First-principles data

[TASK on r2SCAN geometries] B-doped SiGe (F-43m, 8.7×10²⁰ cm⁻³, 3.7% of Si sites substituted), long-range-ordered alloy, regularly spaced neutral dopants, constrained to the pristine r2SCAN cell, no SO coupling (remark: the same calculation in HSE06 missed its lab check): computed change in the gap between the host-like VBM and CBM on doping = -0.022 eV
[LAK on r2SCAN geometries] InGaZnO4 with an amorphous structure, Zn atom (bonded to 5 O; 3.63 Å from the defect) at interstitial H (charge +1; as a hydroxyl; nearest metals Zn at 2.4 Å, Zn at 2.5 Å, Zn at 2.6 Å, In at 2.7 Å and Zn at 2.9 Å) (remark: such values missed their lab check; a learned potential made the glass; includes a lasting rearrangement of the glass): C_Q(⁶⁷Zn) = -9.9 MHz
[PBE0-D3(BJ)//ωB97X-D3(BJ)] gas-phase dissociative ionization e⁻ + MoCpCl(CO)2 → MoCpCl(CO) + CO⁺ + 2 e⁻ (remark: not checked against measurements; a ground state's spin is unsure): thermodynamic energy threshold E_thr at 0 K = 15.60 eV
[ωB97X-D3(BJ)] gaseous CrS, name: chromium monosulfide: interatomic distance d(Cr-S) = 2.126 Å
[scalar-relativistic ωB97M-V] Ca–Zn pair (neutral atoms, isolated), ΔE = E_pair − ΣE_atom, lowest electronic state identified (remark: not checked against measurements): interaction energy ΔE_int at 0.2 Å = 11109.4 eV, interaction energy ΔE_int at 0.25 Å = 6782.9 eV, interaction energy ΔE_int at 0.3 Å = 4365.5 eV, interaction energy ΔE_int at 0.35 Å = 2961.5 eV, interaction energy ΔE_int at 0.4 Å = 2105.7 eV, interaction energy ΔE_int at 0.45 Å = 1544.4 eV
[ωB97X-D3(BJ)] transition structure of the gas-phase Al(CH3)3 + SiH(OSiH3)3 → Al(Si(OSiH3)3)(CH3)2 + CH4 reaction, singlet path; second reactant: a molecular model of a hydride; surface modeled: silica: breaking Al–C bond length = 2.12 Å, Al-C Mayer bond order (breaking bond) = 0.65, breaking H–Si bond length = 1.87 Å, H-Si Mayer bond order (breaking bond) = 0.37, d(Al–Si) of the forming bond = 2.60 Å, MBO of the forming Al–Si bond = 0.41
[PBE0-D3(BJ)//ωB97X-D3(BJ)] the gas-phase dissociation V(O)Me3 → V(O)Me2 + CH3 (remark: not checked against measurements): bond dissociation energy at 0 K = 2.34 eV
[LAK on r2SCAN geometries] amorphous In-Ga-Zn-O (In:Ga:Zn = 1:1:2), O atom (of a hydroxyl; neighbours Zn at 2.03 Å (which has 4 O), Zn at 2.07 Å (4 O), In at 2.27 Å (6 O); H at 0.988 Å; 0.99 Å from the defect) at interstitial H (charge +1; as a hydroxyl; nearest metals Zn at 2.2 Å, Zn at 2.5 Å, Zn at 2.5 Å, In at 2.7 Å and Zn at 3.1 Å) (remark: such values missed their lab check; a learned potential made the glass): C_Q (e²qQ/h) of ¹⁷O = -5.27 MHz, electric-field-gradient (EFG) asymmetry η = 0.23
[rev-vdW-DF2] the reaction Ru(CH3C(O)CHC(CH2)O)(acac)* → Ru(acac)* + CH3C(O)CHC(CH2)O* on Ru(10-11), acac: acetylacetonate (remark: this method missed its lab check): activation energy from the adsorbed reactant = 1.49 eV
[LAK on r2SCAN geometries] amorphous In-Ga oxide (In:Ga = 1:2), H atom (neighbours In at 2.05 Å (which has 6 O), In at 2.19 Å (5 O); nearest O at 1.81 and 2.40 Å) at an O vacancy holding two H (charge +1; as two H on metals; the missing O was bonded to 1 In and 2 Ga; nearest metals Ga at 1.8 Å, In at 2.4 Å, In at 3.1 Å, Ga at 3.3 Å and Ga at 3.4 Å) (remark: a learned potential made the glass; this form is never the stable one in HSE06): isotropic hyperfine constant A_iso of ¹H = 802 MHz, ¹H hyperfine coupling tensor principal component (smallest in magnitude) = 796 MHz, principal value of A(¹H) with the second-largest magnitude = 802 MHz, principal value of A(¹H) with the largest magnitude = 808 MHz
[PBEsol (partly with r2SCAN force constants) + T-matrix and Boltzmann transport] diamond cubic Si (Fd-3m), Ta_Si, charge state +1, off-center Ta, free-carrier scattering neglected, defect concentration 1×10²⁰ cm⁻³ (remark: the same calculation in r2SCAN missed its lab check on dopants that give free carriers; from a small supercell, whose images affect the defect strongly): κL reduction at 300 K = 70 %, extra thermal resistivity at T = 300 K = 17 m K/kW
[HSE06] As dangling bond with one As, one Ga and one In back-bond near the Al2O3/As-terminated In0.5Ga0.5As(001) interface, interface 2: In0.5Ga0.5As(001)/Al2O3, lower In0.5Ga0.5As face, As termination, 1.3 Å into In0.5Ga0.5As (remark: one site in one model; one charge is only metastable; this method failed its lab check on Si and SiC): trap energy ET − Ev in In0.5Ga0.5As band-edge reference, vertical transition 0 → -1 = 0.38 eV, energy gained by relaxing the defect in charge state -1 from the geometry of charge state 0 = 0.55 eV, configuration coordinate displacement ΔQ for the 0/-1 transition = 5.0 amu^½ Å